DFT results

gaseous SrMe2, name: dimethylstrontium; PBE0-D3(BJ)//ωB97X-D3(BJ) (remark: not checked against measurements); vertical ionization energy 6.81 eV; adiabatic ionization energy 6.54 eV; vertical electron affinity 0.67 eV; adiabatic electron affinity 0.74 eV; anion vertical detachment energy 0.76 eV
gaseous TiCl3I, name: trichloroiodotitanium; ωB97M-V//ωB97X-D3(BJ); vertical ionization energy 10.02 eV
gaseous SiCl2(NH2)2, name: diaminodichlorosilane; PBE0-D3(BJ)//ωB97X-D3(BJ) (remark: not checked against measurements); vertical ionization energy 9.95 eV; adiabatic ionization energy 9.19 eV
gaseous SO, name: sulfur monoxide; r2SCAN-D4//ωB97X-D3(BJ) (remark: not checked against measurements); vertical ionization energy 10.65 eV; adiabatic ionization energy 10.58 eV; vertical electron affinity 0.79 eV; anion vertical detachment energy 1.10 eV
gaseous GeMe3(OPh), name: trimethyl(phenoxy)germane; B2GP-PLYP-D3(BJ)//ωB97X-D3(BJ) (remark: not checked against measurements); vertical ionization energy 8.30 eV; adiabatic ionization energy 7.63 eV
gaseous In(NCO), name: (isocyanato)indium; r2SCAN-D4//ωB97X-D3(BJ) (remark: not checked against measurements); vertical ionization energy 9.37 eV; adiabatic ionization energy 9.35 eV; vertical electron affinity 0.62 eV; adiabatic electron affinity 0.71 eV; anion vertical detachment energy 0.81 eV
gaseous CoH2Cl, name: chlorodihydridocobalt; r2SCAN-D4//ωB97X-D3(BJ) (remark: not checked against measurements; the double hybrid and the other functionals disagree; a ground state's spin is unsure; a species has a lower, rearranged form); vertical ionization energy 9.23 eV
gaseous FeF(CO), name: carbonylfluoroiron; ωB97M-V//ωB97X-D3(BJ) (remark: not checked against measurements; not a one-electron transition, so may not be a spectrum's first strong band); vertical ionization energy 8.69 eV